Simulation summary

CoSi2 grown by thermal ALD on Co/Si-terminated CoSi2(110) with sequential pulses of Co(Me-AMD)2 and then SiH2Cl2, doses: 10 Pa for 2 s then 100 Pa for 10 s, with 5 s purges, Me-amd: N,N'-dimethylacetamidinate
functional: a mean-field microkinetic model on rev-vdW-DF2 (worse than guessing on published processes)
remark: this model missed its lab check; the model has no sink for the precursor's carbon, so any that stays limits growth; some by-products' volatility is assumed; saturation is unsure, as dense layers rebuild the surface; self-limited growth, with solid C favoured
net Co growth per cycle (300 °C): 2.3 atoms/nm²
net Si growth per cycle (300 °C): 4.5 atoms/nm²
net Co growth per cycle (400 °C): 1.6 atoms/nm²
net Si growth per cycle (400 °C): 2.9 atoms/nm²

Co growth on Co(0001) by thermal ALD from the amidinate Co(Me-amd)2 and then Al(CH3)3, doses: 10 Pa for 2 s then 100 Pa for 10 s, with 5 s purges, Me-amd: N,N'-dimethylacetamidinate
functional: a mean-field microkinetic model on r²SCAN+rVV10//rev-vdW-DF2 (worse than guessing on published processes)
remark: this model missed its lab check; the model has no sink for the precursor's carbon, so any that stays limits growth; the precursor may be bound too weakly, as this method favours another spin; saturation is unsure, as dense layers rebuild the surface; the cycles deposit an excess of the co-reactant's metal, with solid C favoured; the co-reactant alone keeps depositing its own metal
net Co growth per cycle (400 °C): 0.00 atoms/nm²

thermal ALD of CoSi on Co/Si-terminated CoSi(100) from Co(iPr-amd)2, then Si2H6, doses: 10 Pa for 2 s then 100 Pa for 10 s, with 5 s purges, iPr-amd: N,N'-diisopropylacetamidinate
functional: a mean-field microkinetic model on r²SCAN+rVV10//rev-vdW-DF2 (worse than guessing on published processes)
remark: this model missed its lab check; growth from the precursor alone may be false; the precursor already loosens a ligand as it lands; the model has no sink for the precursor's carbon, so any that stays limits growth; the precursor may be bound too weakly, as this method favours another spin; the slab's lower magnetic state isn't used; no growth of CoSi, with solid SiC favoured; that may be false, as this functional puts deposition too far uphill
net Co growth per cycle (300 °C): 0.00 atoms/nm²
net Si growth per cycle (300 °C): 0.00 atoms/nm²
net Co growth per cycle (400 °C): 0.00 atoms/nm²
net Si growth per cycle (400 °C): 0.00 atoms/nm²